Calculated properties

compound  space group  theory  remark  mean electron effective mass [electron masses]
Cs2Li2SeTe  No. 99  mBJ  doubtful  0.72
CsLi2VO4  No. 121  LDA+U  -  2.92